{"formula": "Ge3C", "sg": "R-3m", "xc": "PET-OMat-S (machine-learned potential)", "bulk modulus [GPa]": 69}
{"formula": "TiWAlC", "sg": "P-3m1", "xc": "PBEsol", "bulk modulus [GPa]": 173}
{"formula": "PdGaIn4", "sg": "P4/mmm", "xc": "PBEsol", "bulk modulus [GPa]": 62}
{"formula": "Ti2WPd", "sg": "P4/mmm", "xc": "EAM (force field)", "bulk modulus [GPa]": 187}
{"formula": "Ga5N2P2As", "sg": "Imm2", "xc": "PBEsol", "bulk modulus [GPa]": 108}
{"formula": "RbK2I3", "sg": "P-3m1", "xc": "PBEsol", "bulk modulus [GPa]": 12}
{"formula": "TiPd5P", "sg": "P4/mmm", "xc": "HSE06", "bulk modulus [GPa]": 190}
{"formula": "AuCu2In", "sg": "P4/mmm", "xc": "PET-OMAD-S (machine-learned potential)", "bulk modulus [GPa]": 119}
{"formula": "Ca2NiPtIn4", "sg": "Amm2", "xc": "MACE-MPA-0 (machine-learned potential)", "bulk modulus [GPa]": 55}
{"formula": "KCuS", "sg": "Cmcm", "xc": "HSE03", "bulk modulus [GPa]": 15}
{"formula": "Cs2Ag2Cd2Te3Se", "sg": "C2", "xc": "PET-OMAD-S (machine-learned potential)", "bulk modulus [GPa]": 23}
{"formula": "ordered GaAs0.5P0.5", "sg": "Cm", "xc": "r2SCAN", "bulk modulus [GPa]": 80}
{"formula": "Ca3Ru2Au", "sg": "P4/mmm", "xc": "PBEsol", "bulk modulus [GPa]": 47}
{"formula": "NaBi2", "sg": "Fd-3m", "xc": "PBEsol", "bulk modulus [GPa]": 36}
{"formula": "TeSe3O12", "sg": "P2", "xc": "MACE-MPA-0 (machine-learned potential)", "bulk modulus [GPa]": 74}
{"formula": "CsBiN", "sg": "C2/m", "xc": "PBEsol", "bulk modulus [GPa]": 11}
{"formula": "NaScCu2Cl6", "sg": "R-3", "xc": "MACE-MPA-0 (machine-learned potential)", "bulk modulus [GPa]": 22}
{"formula": "TaNbPt3", "sg": "Cmcm", "xc": "PBEsol", "bulk modulus [GPa]": 259}
{"formula": "Fe6In5Pb", "sg": "Immm", "xc": "PET-OMat-S (machine-learned potential)", "bulk modulus [GPa]": 78}
{"formula": "WHfTaC3", "sg": "Imm2", "xc": "PBEsol", "bulk modulus [GPa]": 327}
{"formula": "Zn6SnO8", "sg": "Fm-3m", "xc": "rigid-ion Morse (force field)", "bulk modulus [GPa]": 144}
{"formula": "Mo6GaSi", "sg": "Pm-3", "xc": "PET-MAD-S 1.6 (machine-learned potential)", "bulk modulus [GPa]": 197}
{"formula": "calcite-type MgCO3", "case": "P = 5 GPa", "xc": "r2SCAN", "bulk modulus [GPa]": 144, "expt.": "MgCO3 (magnesite, R-3c) at ambient pressure: bulk modulus = 103 GPa"}
{"formula": "MgZrGa2", "sg": "P4/mmm", "xc": "MACE-MPA-0 (machine-learned potential)", "bulk modulus [GPa]": 85}